{"formula": "palmierite (K2Pb(SO4)2)", "case": "chlorine-on-oxygen substitution (Cl_O), site 6c at 0 0 0.33", "xc": "r2SCAN with HSE06 band edges", "transition level above valence band (+1/0) [eV]": 2.91, "transition level below conduction band (+1/0) [eV]": 3.15, "transition level above valence band (0/-1) [eV]": 2.96, "transition level below conduction band (0/-1) [eV]": 3.11}
{"formula": "sodium platinum selenide Na2PtSe2", "sg": "Cmc21, orthorhombic", "case": "arsenic-on-selenium substitution (As_Se), site 4a at 0 0.22 0.5", "xc": "hybrid DFT (HSE06)", "transition level above valence band (0/-1) [eV]": 1.03, "transition level below conduction band (0/-1) [eV]": 0.80}
{"formula": "barium gallium tin hydride BaGaSnH", "sg": "P3m1, trigonal", "case": "tin vacancy (V_Sn)", "xc": "DD-RSH-CAM", "transition level above valence band (0/-1) [eV]": 0.35, "transition level below conduction band (0/-1) [eV]": 0.47, "transition level above valence band (-1/-2) [eV]": 0.46, "transition level below conduction band (-1/-2) [eV]": 0.36}
{"formula": "LaV2O6(IO3)", "sg": "Pbcm", "case": "V on La's site", "xc": "DD-RSH-CAM", "transition level above valence band (+1/0) [eV]": 2.12}
{"formula": "palladium phosphide PdP2", "sg": "C2/c, monoclinic", "case": "silicon-on-phosphorus substitution (Si_P)", "xc": "DD-RSH-CAM", "transition level above valence band (0/-1) [eV]": 0.02, "transition level below conduction band (0/-1) [eV]": 0.84}
{"formula": "Na3BP2", "sg": "P21/c, monoclinic", "case": "boron interstitial (B_i)", "xc": "r2SCAN with HSE06 band edges", "remark": "further charges may be stable", "transition level above valence band (+3/+2) [eV]": 0.04, "transition level below conduction band (+3/+2) [eV]": 2.57, "transition level above valence band (+2/+1) [eV]": 0.17, "transition level below conduction band (+2/+1) [eV]": 2.44, "transition level above valence band (0/-1) [eV]": 1.34, "transition level below conduction band (0/-1) [eV]": 1.27}
{"formula": "cristobalite-type BAsO4", "case": "boron interstitial (B_i)", "xc": "r2SCAN with HSE06 band edges", "remark": "further charges may be stable", "transition level above valence band (+3/+1) [eV]": 1.84, "transition level below conduction band (+3/+1) [eV]": 5.02, "transition level above valence band (+1/0) [eV]": 4.59, "transition level below conduction band (+1/0) [eV]": 2.27, "transition level above valence band (0/-1) [eV]": 5.01, "transition level below conduction band (0/-1) [eV]": 1.85}
{"formula": "zinc-blende Ge0.5Si0.5", "case": "gold-on-silicon substitution (Au_Si)", "xc": "hybrid DFT (HSE06)", "remark": "further charges may be stable", "transition level above valence band (+1/0) [eV]": 0.31, "transition level below conduction band (+1/0) [eV]": 0.79, "transition level above valence band (0/-1) [eV]": 0.58, "transition level below conduction band (0/-1) [eV]": 0.52}
{"formula": "Sb2TeSe2", "sg": "R-3m, rhombohedral", "case": "selenium vacancy (V_Se)", "xc": "hybrid DFT (HSE06)", "remark": "further charges may be stable", "transition level above valence band (+2/0) [eV]": 0.52, "transition level below conduction band (+2/0) [eV]": 0.21}
{"formula": "Bi4SiSe7", "sg": "P-3m1, trigonal", "case": "selenium vacancy (V_Se), site 2d at 1/3 2/3 0.66", "xc": "hybrid DFT (HSE06)", "remark": "By its imaginary polar vibration the perfect crystal would distort at 0 K, and these numbers are for the undistorted form", "transition level above valence band (+2/0) [eV]": 0.55, "transition level below conduction band (+2/0) [eV]": 0.26}
{"formula": "zinc beryllium oxide Zn3BeO4", "sg": "Pmn21, orthorhombic", "case": "gadolinium-on-zinc substitution (Gd_Zn), site 2a at 0 0.15 0", "xc": "r2SCAN with HSE06 band edges", "remark": "further charges may be stable; 4f levels left out", "transition level above valence band (+1/0) [eV]": 3.43, "transition level below conduction band (+1/0) [eV]": 0.06}
{"formula": "beryllium zinc tin arsenide BeZnSn2As4", "sg": "I-4, tetragonal", "case": "oxygen-on-arsenic substitution (O_As)", "xc": "hybrid DFT (HSE06)", "remark": "further charges may be stable", "transition level above valence band (+1/-1) [eV]": 0.39, "transition level below conduction band (+1/-1) [eV]": 0.76}
{"formula": "3C-SiC", "sg": "F-43m, cubic", "case": "phosphorus-on-carbon substitution (P_C)", "xc": "r2SCAN with HSE06 band edges", "remark": "further charges may be stable", "transition level above valence band (+1/0) [eV]": 2.19, "lab value": "SiC (4H, P63mc): defect level below the conduction band = 93 meV, or 0.093 eV (for P, donor, deeper of two levels)"}
{"formula": "GeS", "sg": "P21/m, monoclinic", "case": "germanium vacancy (V_Ge)", "xc": "hybrid DFT (HSE06)", "remark": "The perfect crystal gains by a distortion that a defect or a carrier set off in another calculation, so it is probably unstable at 0 K, and these numbers are for the undistorted form", "transition level above valence band (0/-1) [eV]": 0.00, "transition level below conduction band (0/-1) [eV]": 0.47, "transition level above valence band (-1/-2) [eV]": 0.03, "transition level below conduction band (-1/-2) [eV]": 0.44}
{"formula": "Cu3VTe3S", "sg": "R3m", "case": "Pm on Cu's site", "xc": "r2SCAN with HSE06 band edges", "remark": "further charges may be stable; 4f levels left out", "transition level above valence band (+1/0) [eV]": 0.52, "transition level below conduction band (+1/0) [eV]": 0.53}
{"formula": "Hf2ON2", "sg": "I4/mmm, tetragonal", "case": "nitrogen vacancy (V_N)", "xc": "r2SCAN with HSE06 band edges", "remark": "further charges may be stable", "transition level above valence band (+1/0) [eV]": 2.99}